DFT results

At the GFN1-xTB (tight binding) level, Ga3PAs2 in Cm (+2% uniaxial strain along [010], other dimensions held) shows a lowest zone-center optical phonon frequency (negative if imaginary) of 55.58 cm-1.

According to PBE, orthorhombic ordered Mg0.75Hg0.25O in Cmmm, no. 65 (-2.25% biaxial strain parallel to (100)) has a lowest zone-center optical phonon frequency (negative if imaginary) of 83.35 cm-1.

At the LDA level, TaNbC in P-3m1 shows a lowest zone-center optical phonon frequency (negative if imaginary) of 63.81 cm-1.

At the MACE-MPA-0 (machine-learned potential) level, hexagonal ThIrIn in P-62m, no. 189 shows a lowest zone-center optical phonon frequency (negative if imaginary) of 58.56 cm-1.

At the MACE-MPA-0 (machine-learned potential) level, cubic VTiO3 in Pm-3m, no. 221 (pressure: 4 GPa) shows a lowest zone-center optical phonon frequency (negative if imaginary) of -260.3 cm-1.

At the PBEsol level, WC-type MoN (+1.5% biaxial strain parallel to (0001)) shows a lowest zone-center optical phonon frequency (negative if imaginary) of 480.0 cm-1.

According to PBEsol, monoclinic CoNiAl2 in P2/m, no. 10 has a lowest zone-center optical phonon frequency (negative if imaginary) of 88.22 cm-1.

According to PBE, HfGeO4 in Cmmm (remark: doubtful) has a lowest zone-center optical phonon frequency (negative if imaginary) of 137.9 cm-1.

According to GFN1-xTB (tight binding), trigonal ordered ZrW0.5Mo0.5S4 in P3m1, no. 156 (remark: doubtful: it relaxed to a cell whose proportions differ from the given one's by over 8%) has a lowest zone-center optical phonon frequency (negative if imaginary) of 15.42 cm-1.

According to rev-vdW-DF2, orthorhombic YAl2N3 in Immm, no. 71 (at the lattice parameters of YSc2N3) has a lowest zone-center optical phonon frequency (negative if imaginary) of -320.8 cm-1.

At the GFN1-xTB (tight binding) level, tetragonal In3PAs2 in I-4m2, no. 119 shows a lowest zone-center optical phonon frequency (negative if imaginary) of 23.54 cm-1.

At the r2SCAN level, tetragonal ordered Nb0.5Ta0.5C in P4/mmm, no. 123 shows a lowest zone-center optical phonon frequency (negative if imaginary) of 181.4 cm-1.

According to PBE, hexagonal Ir11Ni in P-6m2, no. 187 (pressure: 2 GPa) has a lowest zone-center optical phonon frequency (negative if imaginary) of 24.71 cm-1.

According to PBE, monoclinic In2Al3NAs4 in Cm, no. 8 has a lowest zone-center optical phonon frequency (negative if imaginary) of 55.69 cm-1.

According to PET-MAD-S 1.6 (machine-learned potential), trigonal Li6Mg5Al in P3m1, no. 156 has a lowest zone-center optical phonon frequency (negative if imaginary) of 77.89 cm-1.

According to LDA, trigonal ScBP2 in P3m1, no. 156 has a lowest zone-center optical phonon frequency (negative if imaginary) of -113.7 cm-1.

According to MACE-MPA-0 (machine-learned potential), Pt4PdNi3Si8 in Pm has a lowest zone-center optical phonon frequency (negative if imaginary) of 58.10 cm-1.

According to PET-OMat-S (machine-learned potential), La2CrFeO6 in Fm-3m (remark: not the ground state) has a lowest zone-center optical phonon frequency (negative if imaginary) of -240.2 cm-1.

According to GFN1-xTB (tight binding), rhombohedral ordered Sn0.25Si0.75 in R3m, no. 160 (at the lattice parameters of GeSi3) has a lowest zone-center optical phonon frequency (negative if imaginary) of 26.17 cm-1.

According to r2SCAN, InBNSb in P3m1 (+2.4% biaxial strain in the (0001) plane) has a lowest zone-center optical phonon frequency (negative if imaginary) of 63.15 cm-1.

At the LDA level, orthorhombic ordered SnS0.5Se0.5 in Pmn2_1, no. 31 shows a lowest zone-center optical phonon frequency (negative if imaginary) of 38.07 cm-1.

According to rev-vdW-DF2, rhombohedral B2O3 in R-3c, no. 167 has a lowest zone-center optical phonon frequency (negative if imaginary) of 43.41 cm-1.

At the PET-OMat-S (machine-learned potential) level, hexagonal ordered Ge0.75Sn0.25 in P6_3mc, no. 186 shows a lowest zone-center optical phonon frequency (negative if imaginary) of 35.42 cm-1.

As measured, unstrained AlN (P63mc) has a refractive index of 2.15 (infrared). As measured, unstrained AlN (zinc blende, F-43m) has an electronic permittivity of 4.2. According to PBE+D4, cubic AlN in F-43m, no. 216 (uniaxial strain ε = +1.5% along [111]) has a lowest zone-center optical phonon frequency (negative if imaginary) of 639.7 cm-1, a mean electronic dielectric constant ε∞ of 4.597, a direction-averaged n(0) of 2.144 and a refractive index difference ne − no of 0.014.